Simulation summary

Task: estimate the PET-OMat-S (machine-learned potential) result for ZrSiCSn (space group Pmm2, orthorhombic).
Answer: lowest q = 0 optical phonon frequency ν_opt (minus sign if imaginary) -51.16 cm^-1